DFT results

SrAg4In8 [C2/m] by r2SCAN+SOC → density of states within about 0.4 eV of the Fermi level 0.311 states/eV per atom
Ag₄Ge₂Sc₃ [P31m], neutral Ag self-interstitial (Agᵢ), calculated in a cell of 27 atoms by DFT (PBEsol) → density of states within about 0.4 eV of the Fermi level 0.422 states/eV per atom
MgRu₂Sc₃ [P4/mmm] by hybrid DFT (HSE06) → density of states within about 0.4 eV of the Fermi level 0.450 states/eV per atom
Nb₃S₄ [P6₃/m], Nb-site vanadium, on 1 of 12 sublattice sites by r2SCAN+SOC → density of states within about 0.4 eV of the Fermi level 0.424 states/eV per atom
Ba₅O₁₄V₅ [P3̄m1], O-site C (C_O) (2-fold site), on 1 of 14 sublattice sites by WC → density of states within about 0.4 eV of the Fermi level 0.310 states/eV per atom, spin polarisation near the Fermi level 61.99 %, net spin moment of the cell 4.83 μB, largest spin moment on one atom 1.803 μB
F₆HgK₂Li [Fm3̄m] by DFT (PBEsol) → density of states within about 0.4 eV of the Fermi level 0.447 states/eV per atom, shear modulus (Hill average) 14.09 GPa, Young's modulus (Hill average) 38.32 GPa, elastic constant C11 60.23 GPa, elastic constant C12 38.36 GPa, elastic constant C44 16.69 GPa
Ga₂Rh₂Y [Cmme], Ga-site In (In_Ga) (4-fold site), on 1 of 12 sublattice sites by hybrid DFT (HSE06) → density of states within about 0.4 eV of the Fermi level 0.385 states/eV per atom
AuHf [P4/nmm] by DFT (r2SCAN) → density of states within about 0.4 eV of the Fermi level 0.458 states/eV per atom
Bi₂PdY₆ [P31m], neutral Bi self-interstitial (Biᵢ), calculated in a cell of 27 atoms by hybrid DFT (HSE06) (remark: doubtful: a label or description may not fit the structure that was computed) → density of states within about 0.4 eV of the Fermi level 0.828 states/eV per atom
Ca₂Ga₄SiZn₃ [C222], Ga-site Li (Li_Ga) (site 2 of 3), on 1 of 12 sublattice sites by DFT (r2SCAN) → density of states within about 0.4 eV of the Fermi level 0.267 states/eV per atom
V2PtSi2 [P4/mbm], Hf substituting for V, 1 in 12 by rMS-RPBEl → density of states within about 0.4 eV of the Fermi level 0.668 states/eV per atom
MoSi2-type PdTi₂ [I4/mmm], Pd-site Pb (Pb_Pd), on 1 of 9 sublattice sites by OFR2 → density of states within about 0.4 eV of the Fermi level 0.817 states/eV per atom